DFT results

* Cr₂AgYO₈ (I-4m2): r2SCAN meta-GGA m*_DOS (electrons) 1.6 m0, conduction-band effective DOS at 300 K 5e+19 cm⁻³, spacing of the two lowest CBs 0.15 eV, effective hole mass 3.9 m0, effective hole mass for density of states calculations 3.2 m0, effective DOS N_v (T = 300 K) 1.4e+20 cm⁻³
* olivine magnesium orthogermanate: r2SCAN meta-GGA m*_DOS (electrons) 0.40 m0, conduction-band effective DOS at 300 K 6.3e+18 cm⁻³, spacing of the two lowest CBs 1.38 eV, effective hole mass 2.4 m0, effective hole mass for density of states calculations 2.9 m0, effective DOS N_v (T = 300 K) 1.2e+20 cm⁻³
* Mg₃N₂ (trimagnesium dinitride) (R-3c): r2SCAN meta-GGA m*_DOS (electrons) 0.21 m0, conduction-band effective DOS at 300 K 2.4e+18 cm⁻³, spacing of the two lowest CBs 3.09 eV, effective hole mass 0.92 m0, effective hole mass for density of states calculations 1.9 m0, effective DOS N_v (T = 300 K) 6.8e+19 cm⁻³
* FeSr₂SbO₆ (I4/m): r2SCAN+U m*_DOS (electrons) 1.6 m0, conduction-band effective DOS at 300 K 5.1e+19 cm⁻³, E(next same-spin CB) − E(lowest CB) 0.13 eV, effective hole mass 1.0 m0, effective hole mass for density of states calculations 2.3 m0, effective DOS N_v (T = 300 K) 9e+19 cm⁻³
* chalcopyrite LiInTe2 (I-42d): r2SCAN+rVV10 m*_DOS (electrons) 0.26 m0, conduction-band effective DOS at 300 K 3.3e+18 cm⁻³, spacing of the two lowest CBs 0.59 eV, effective hole mass 0.71 m0, effective hole mass for density of states calculations 0.87 m0, effective DOS N_v (T = 300 K) 2e+19 cm⁻³
* KLiIn2O4 (Cmcm): r2SCAN meta-GGA m*_DOS (electrons) 0.26 m0, conduction-band effective DOS at 300 K 3.2e+18 cm⁻³, spacing of the two lowest CBs 1.63 eV, effective hole mass 6.2 m0, effective hole mass for density of states calculations 15 m0, effective DOS N_v (T = 300 K) 1.4e+21 cm⁻³
* TcKRb₂O₄ (I-4): r2SCAN meta-GGA m*_DOS (electrons) 1.9 m0, conduction-band effective DOS at 300 K 6.8e+19 cm⁻³, spacing of the two lowest CBs 0.65 eV, effective hole mass 11 m0, effective hole mass for density of states calculations 20 m0, effective DOS N_v (T = 300 K) 2.2e+21 cm⁻³
* hematophanite-type Fe₃Pb₄O₈Br: r2SCAN+U m*_DOS (electrons) 1.9 m0, conduction-band effective DOS at 300 K 6.7e+19 cm⁻³, E(next same-spin CB) − E(lowest CB) 0.00 eV, effective hole mass 1.1 m0, effective hole mass for density of states calculations 2.4 m0, effective DOS N_v (T = 300 K) 9.2e+19 cm⁻³
* C₁₂H₉Cl₄N₂O₂ (P-1): r2SCAN+rVV10 m*_DOS (electrons) 6.7 m0, conduction-band effective DOS at 300 K 4.3e+20 cm⁻³, spacing of the two lowest CBs 0.82 eV, effective hole mass 50 m0, effective hole mass for density of states calculations 13 m0, effective DOS N_v (T = 300 K) 1.2e+21 cm⁻³
* FrKNaSb (P-3m1): r2SCAN+rVV10 m*_DOS (electrons) 0.15 m0, conduction-band effective DOS at 300 K 1.4e+18 cm⁻³, spacing of the two lowest CBs 1.83 eV, effective hole mass 2.9 m0, effective hole mass for density of states calculations 5.1 m0, effective DOS N_v (T = 300 K) 2.9e+20 cm⁻³
* InMnCuTe₃ (Cm): r2SCAN+rVV10 m*_DOS (electrons) 0.83 m0, conduction-band effective DOS at 300 K 1.9e+19 cm⁻³, E(next same-spin CB) − E(lowest CB) 0.11 eV, effective hole mass 0.72 m0, effective hole mass for density of states calculations 1.9 m0, effective DOS N_v (T = 300 K) 6.7e+19 cm⁻³
* ordered Cs₀.₈Rb₀.₂Cl (I4/mmm): r2SCAN+rVV10 m*_DOS (electrons) 0.42 m0, conduction-band effective DOS at 300 K 6.9e+18 cm⁻³, spacing of the two lowest CBs 0.28 eV, effective hole mass 4.6 m0, effective hole mass for density of states calculations 16 m0, effective DOS N_v (T = 300 K) 1.5e+21 cm⁻³
* Na₂K₄Si₆O₁₅ (C2/c): r2SCAN meta-GGA m*_DOS (electrons) 0.52 m0, conduction-band effective DOS at 300 K 9.3e+18 cm⁻³, spacing of the two lowest CBs 1.08 eV, effective hole mass 47 m0, effective hole mass for density of states calculations 18 m0, effective DOS N_v (T = 300 K) 2e+21 cm⁻³
* Li4PbNiO6 (C2): r2SCAN+U m*_DOS (electrons) 2.0 m0, conduction-band effective DOS at 300 K 7.3e+19 cm⁻³, spacing of the two lowest CBs 0.34 eV, effective hole mass 2.5 m0, effective hole mass for density of states calculations 4.5 m0, effective DOS N_v (T = 300 K) 2.4e+20 cm⁻³
* C₂H₁₈F₆N₈O₂Si (P-1): r2SCAN+rVV10 m*_DOS (electrons) 0.82 m0, conduction-band effective DOS at 300 K 1.9e+19 cm⁻³, spacing of the two lowest CBs 0.30 eV, effective hole mass 6.3 m0, effective hole mass for density of states calculations 7.7 m0, effective DOS N_v (T = 300 K) 5.4e+20 cm⁻³
* Eu₃Ba₃NaSi₆O₂₀ (Ama2): r2SCAN meta-GGA m*_DOS (electrons) 11 m0, conduction-band effective DOS at 300 K 8.7e+20 cm⁻³, E(next same-spin CB) − E(lowest CB) 0.00 eV, energy offset to the CBM of the other spin channel 3.87 eV, effective hole mass 24 m0, effective hole mass for density of states calculations 7.2 m0
* Nd₂(SO₄)₃ (neodymium(III) sulfate) (C2/c): r2SCAN meta-GGA m*_DOS (electrons) 4.0 m0, conduction-band effective DOS at 300 K 2e+20 cm⁻³, spacing of the two lowest CBs 0.00 eV, effective hole mass 9.4 m0, effective hole mass for density of states calculations 10 m0, effective DOS N_v (T = 300 K) 8e+20 cm⁻³
* Na2NiV2O4F6·2H2O (P21/c): r2SCAN+U m*_DOS (electrons) 4.6 m0, conduction-band effective DOS at 300 K 2.5e+20 cm⁻³, E(next same-spin CB) − E(lowest CB) 0.00 eV, energy offset to the CBM of the other spin channel 0.05 eV, effective hole mass 4.8 m0, effective hole mass for density of states calculations 5.7 m0
* C₉H₁₄N₄NiS₄ (P-1): r2SCAN+rVV10 m*_DOS (electrons) 9.9 m0, conduction-band effective DOS at 300 K 7.8e+20 cm⁻³, spacing of the two lowest CBs 0.01 eV, effective hole mass 7.4 m0, effective hole mass for density of states calculations 8.0 m0, effective DOS N_v (T = 300 K) 5.7e+20 cm⁻³
* C8H11Br3Ti (P-1): r2SCAN+rVV10 m*_DOS (electrons) 17 m0, conduction-band effective DOS at 300 K 1.8e+21 cm⁻³, spacing of the two lowest CBs 0.00 eV, effective hole mass 4.8 m0, effective hole mass for density of states calculations 6.6 m0, effective DOS N_v (T = 300 K) 4.2e+20 cm⁻³
* Sr4PtTi3O12 (P4/m): r2SCAN meta-GGA m*_DOS (electrons) 1.3 m0, conduction-band effective DOS at 300 K 3.6e+19 cm⁻³, spacing of the two lowest CBs 0.27 eV, effective hole mass 3.1 m0, effective hole mass for density of states calculations 5.6 m0, effective DOS N_v (T = 300 K) 3.3e+20 cm⁻³
* CaCs₂GeBr₆ (Fm-3m): r2SCAN+rVV10 m*_DOS (electrons) 1.2 m0, conduction-band effective DOS at 300 K 3.3e+19 cm⁻³, spacing of the two lowest CBs 0.47 eV, effective hole mass 1.6 m0, effective hole mass for density of states calculations 4.5 m0, effective DOS N_v (T = 300 K) 2.4e+20 cm⁻³
* MgCaSrCl₆ (P-31c): r2SCAN+rVV10 m*_DOS (electrons) 0.43 m0, conduction-band effective DOS at 300 K 7e+18 cm⁻³, spacing of the two lowest CBs 0.50 eV, effective hole mass 3.7 m0, effective hole mass for density of states calculations 8.1 m0, effective DOS N_v (T = 300 K) 5.8e+20 cm⁻³
* TiY₂K₂S₆ (C2/m): r2SCAN+rVV10 m*_DOS (electrons) 3.6 m0, conduction-band effective DOS at 300 K 1.7e+20 cm⁻³, spacing of the two lowest CBs 0.07 eV, effective hole mass 0.77 m0, effective hole mass for density of states calculations 1.4 m0, effective DOS N_v (T = 300 K) 4.3e+19 cm⁻³